Task: estimate the r²SCAN result for La2Pt6Zn (P-3m1).
Answer: D(E) averaged from about 0.4 eV below to about 0.4 eV above EF 0.340 states/eV per atom

Task: estimate the WC result for Pb4MgSe5 (C2/m).
Answer: direction-averaged hole mass mh (harmonic mean) 0.176 m_e

Task: estimate the HSE06 result for the (11-20) surface of NiAuSnBi (P3m1) (6.3 Å film).
Answer: work function Φ 4.48 eV

Q: What does HSE06+D3 give for an ultrathin sheet of SbS2 (C2/m) (4L)?
A: The calculated bandgap is 1.72 eV.

Q: What does SevenNet-l3i5 (machine-learned potential) give for NiIrSi4 (R-3m)?
A: The mean atomic volume is 14.6 A^3/atom.

Q: What does r²SCAN+rVV10 give for the (010) surface of CrMnSb2O8 (Cmmm) (9.9 Å film) (remark: not the ground state)?
A: The net spin moment is 0.58 Bohr magnetons per atom.

Q: What does PBEsol give for the (101) surface of CuSO4 (P-42c) (3.9 Å film)?
A: The average distance from each atom to its closest neighbor is 1.562 Å, the separation of the film's two opposite outermost atomic planes is 2.096 Å and the smallest interatomic separation is 1.481 Å.

Task: estimate the HISS result for Pb4IrCo3Nb4 (P-43m).
Answer: longitudinal wave speed cL in a polycrystal 4.817 km/s, transverse elastic wave velocity in the polycrystal 2.481 km/s and elastic Debye temperature θD 313.9 K

Q: What does PBEsol give for a neutral zinc monovacancy in ZnPd6W (P4/mmm) (32 atoms/cell)?
A: The D(E) averaged from about 0.4 eV below to about 0.4 eV above EF is 0.534 states/eV per atom.

Task: estimate the r²SCAN result for Ta5Ti2 (I4/mmm).
Answer: unit-cell parameter a 3.310 Å and unit cell dimension c 22.75 Å

Q: What does AM05 give for a neutral Si vacancy (site 1 of 3) in Sn4Ge3Si3 (Cm) (30-atom cell, from the pure elements) (remark: doubtful: it includes the strain energy of another functional's geometry)?
A: The defect formation energy is 2.10 eV.

Q: What does HSE06 give for a magnesium substitutional on zinc in Zn2RuSc2 (I4/mmm) (sublattice concentration 1/10)?
A: The substitution energy E_sub is 0.30 eV.